Computed values

With LDA, we obtain for Pb₃SeTe₂ (P3̄m1, #164) a lowest Γ-point phonon frequency excluding acoustic modes (imaginary reported as negative) of 28.16 cm^-1.
Calculations on Cu₂NbAs₂ (P3̄m1, #164) with SG4 yield a lowest Γ-point phonon frequency excluding acoustic modes (imaginary reported as negative) of 99.65 cm^-1.
Calculations on Ga₃Al₄P₆As (R3m, #160) with PBEsol yield a lowest Γ-point phonon frequency excluding acoustic modes (imaginary reported as negative) of 40.83 cm^-1, a direction-averaged lattice contribution to the thermal conductivity at room temperature of 32.74 W/(m K), a κL (⊥ c, 300 K) of 39.09 W/(m K), a lattice contribution to the c-axis thermal conductivity at room temperature of 20.03 W/(m K) and an isotropic average of the lattice thermal conductivity tensor at room temperature in the absence of isotopic disorder of 33.38 W/(m K).
Calculations on LiNbOsSn (F4̄3m, #216) with MACE-MPA-0+D3(BJ) (machine-learned potential) yield a lowest Γ-point phonon frequency excluding acoustic modes (imaginary reported as negative) of 167.7 cm^-1.